crystal & symmetry & case & theory & result \\
\hline
vacancy-ordered double perovskite K2TiCl6 & Fm-3m & - & DD-RSH-CAM & computed widest gap near the Fermi level 5.407 eV; computed gap between filled and empty levels 5.407 eV \\
MgAl2GeO6 & C2/c & Ag substituting for Mg, 1 in 4 & HSE06 & computed widest gap near the Fermi level 3.056 eV; computed gap between filled and empty levels 1.584 eV; net spin moment of the cell 1 μB; largest spin moment on one atom 0.516 μB \\